Computed values

crystal	symmetry	system	method	result
CsRbMg2Bi2	P4mm	Au substituting for Mg, 1 in 8	HSE06	calculated widest gap in the density of states around EF 0.542 eV; calculated electronic gap between occupied and empty levels 0.000 eV
La2PdGe2	C2/m	(010) surface, 4.4 Å film	r²SCAN	electronic DOS in a window of about ±0.2 eV centered on the Fermi energy 0.526 states/eV per atom